Calculated properties

interstitial O atom just below the stepped (10-15) surface of ruthenium, 1.0 O atoms/nm², lowest-energy site within 2.15 Å below the surface by BEEF-vdW on rescaled rev-vdW-DF2 geometries (remark: the same calculation in rev-vdW-DF2 missed its lab check on pure metals) => energy change on absorbing O from H2O(g) and releasing H2(g) (negative if energetically favourable) 2.20 eV, energy relative to adsorbed O 2.88 eV
a-Si3N4 with 4.3 NH2/nm² and 4.3 NH/nm², (ethylcyclopentadienyl)(pyrrolyl)ruthenium adsorbed on a full inhibitor layer of acetylacetone (enol) (bound by Hacac + NH2* → C5H7O2* + NH3; 3.4 per nm²), less one molecule per cell,, A = 1.16 nm² per cell by optB88-vdW//r2SCAN+rVV10 (remark: not checked against measurements; one patch of a glass that a learned potential made; the slab has a lower form) => molecular adsorption energy (negative if bound) -1.08 eV
amorphous In-Zn-O with In:Zn = 1:1, O atom (of a hydroxyl; neighbours In at 2.15 Å (which has 6 O), In at 2.16 Å (5 O), In at 2.64 Å (6 O); H at 0.970 Å; 0.97 Å from the defect) at interstitial H (charge +1; as a hydroxyl; nearest metals In at 2.5 Å, In at 2.6 Å, In at 2.9 Å, In at 3.2 Å and Zn at 3.2 Å) by HSE06 on r2SCAN geometries (remark: such values missed their lab check; a learned potential made the glass; includes a lasting rearrangement of the glass) => ¹⁷O C_Q -6.24 MHz, EFG tensor asymmetry 0.64
surface reaction cyclo[CH(SiI3)CHCHCHCH]* → cyclo[CH(SiI2)CHCHCHCH]* + I* on a δ-Ni2Si(100) surface terminated by Ni (axes chosen so that b < a < c) by harmonic transition-state theory on optB88-vdW//rev-vdW-DF2 (remark: the same calculation in rev-vdW-DF2 missed its lab check on barriers) => log10 of the forward rate constant in s⁻¹ at 200 °C 12.0, log10 of the forward rate constant in s⁻¹ at 300 °C 12.1, log10 of the forward rate constant in s⁻¹ at 400 °C 12.2, common logarithm of the rate constant of the back reaction in s⁻¹ per site, at 300 °C and unit coverages -6.6, log10 of the fraction of gas-phase collisions with the surface that lead to reaction at 300 °C 0.0
Al/F co-substituted rutile TiO2 (1 Ti-site Al and 1 O-site F per 8 f.u.), (110) film, biaxial strain ε = 0%, minimum-energy configuration among those sampled, Cm space group, ideal rutile coordinates with a ≤ b by PBEsol on r2SCAN+rVV10 geometries (remark: not checked against measurements) => avg. O Born effective charge (BEC, aa component) -2.83 e, ⟨Z*bb⟩ of O -2.83 e, ⟨Z*cc⟩ of O -3.37 e, avg. F Born effective charge (BEC, aa component) -1.57 e, ⟨Z*bb⟩ of F -1.57 e, ⟨Z*cc⟩ of F -1.69 e
CH3OH adsorbed on Al-terminated RuAl(100) by r2SCAN+rVV10//rev-vdW-DF2 (remark: the same calculation in rev-vdW-DF2 missed its lab check) => adsorption energy E_ads (negative = bound) -0.85 eV, formation energy taking CH4(g), H2O(g) and H2(g) as reference states 0.42 eV
diamond cubic Si (Fd-3m), S on Si's site next to interstitial O, charge +1, C1 symmetry, atom: the defect's S, with 3 Si and 1 O as neighbours by DFT (r2SCAN) => largest eigenvalue of the on-site force-constant matrix (all other atoms held fixed) 13.0 eV/Å², intermediate principal value of the onsite force-constant tensor Φii (all other atoms clamped) 8.14 eV/Å², lowest eigenvalue of the single-atom Hessian (all other atoms frozen) 3.76 eV/Å²
monoclinic HfO2 (P21/c), Ti on Hf's site, in its lowest form at each charge by HSEsol (remark: not checked against measurements) => charge-state transition level (+/0) referenced to the VBM 0.27 eV, pressure coefficient of the (+1/0) transition level relative to the valence band maximum 8 meV/GPa, pressure coefficient of EC − ε(+1/0) 3 meV/GPa
the Σ49 (9-14)[11-2] symmetric tilt grain boundary in fcc Cu by DFT (r2SCAN) => radius of the largest sphere that contains no nucleus 2.14 angstrom
amorphous phase of In-Ga-Zn-O with 2:1:1 cation stoichiometry, O atom (bonded to 2 In and 1 Ga; 2.84 Å from the defect) at an O vacancy holding one H (charge -1; as H on metal; the missing O was bonded to 2 In and 1 Ga; nearest metals Ga at 1.5 Å, In at 1.7 Å, In at 2.3 Å, Ga at 3.8 Å and In at 3.9 Å) by DFT (r2SCAN) (remark: such values missed their lab check; a learned potential made the glass; metals trap two of the electrons, and in HSE06 such forms are almost never as stable as charge +1) => ¹⁷O C_Q 5.60 MHz, EFG tensor asymmetry 0.66
dissociative electron attachment to gas-phase ZnCl(NiPr2) producing ZnCl⁻ and NiPr2 by PBE0-D3(BJ)//ωB97X-D3(BJ) (remark: not checked against measurements) => 0 K thermochemical limit for the reaction 0.82 eV
clean C(100)-(2×1) surface of diamond, with symmetric dimers, after uptake of 11.9 H atoms/nm², surface area of 1.01 nm² per cell by r2SCAN+rVV10 (remark: r2SCAN+rVV10's magnetism here may be an artefact; this method missed its lab check on level shifts) => vacuum level offset between the modified and unmodified surfaces (modified minus unmodified), referenced to the bulk-like region of the slab -2.03 eV